tetragonal Ga1 Pt1 Rh2 in P4/mmm
functional: r²SCAN
volume per atom: 14.2 A^3/atom